We ran B2GP-PLYP-D3(BJ)//ωB97X-D3(BJ) on the gas-phase dissociative electron attachment e⁻ + CH2SiMe3 → CH3Si(CH)(CH3)2 + H⁻ (parent molecule: trimethylsilylmethyl radical) (remark: not checked against measurements) and found that its thermochemical threshold at 0 K is 3.82 eV.
When the process WFCl(g) + e⁻ → WCl(g) + F⁺(g) + 2e⁻ is calculated with B2GP-PLYP-D3(BJ)//ωB97X-D3(BJ) (remark: not checked against measurements; includes a large, rough spin-orbit shift; a ground state's spin is unsure), the thermochemical threshold at 0 K is 23.52 eV.
When the gas-phase dissociative ionization e⁻ + RuCp(SiH3)(CO)2 → RuCp(CO)2 + SiH3⁺ + 2 e⁻ is calculated with r2SCAN-D4//ωB97X-D3(BJ) (remark: not checked against measurements), the thermochemical threshold at 0 K is 11.30 eV.
When the gas-phase dissociative electron attachment e⁻ + SeCl(OEt) → SeCl + OEt⁻ is calculated with r2SCAN-D4//ωB97X-D3(BJ) (remark: not checked against measurements), the thermochemical threshold at 0 K is 0.68 eV.
We ran ωB97M-V//ωB97X-D3(BJ) on the gas-phase dissociative ionization e⁻ + ZnEt(SMe) → Zn(SMe) + C2H5⁺ + 2 e⁻ (remark: not checked against measurements) and found that its thermochemical threshold at 0 K is 10.83 eV.
When the gas-phase dissociative ionization e⁻ + TaClBr4 → TaClBr3 + Br⁺ + 2 e⁻ is calculated with ωB97M-V//ωB97X-D3(BJ) (remark: not checked against measurements; far from the other functionals), the thermochemical threshold at 0 K is 14.36 eV.
When the gas-phase dissociative ionization e⁻ + Ru(PhEt)(cod) → Ru(cod)⁺ + PhEt + 2 e⁻ (PhEt: ethylbenzene, cod: 1,5-cyclooctadiene) is calculated with r2SCAN-D4//ωB97X-D3(BJ) (remark: not checked against measurements), the thermochemical threshold at 0 K is 8.63 eV.
We ran B2GP-PLYP-D3(BJ)//ωB97X-D3(BJ) on the gas-phase ion-pair formation e⁻ + InMe2(O2CH) → InMe2⁺ + O2CH⁻ + e⁻ (remark: not checked against measurements) and found that its thermochemical threshold at 0 K is 7.00 eV.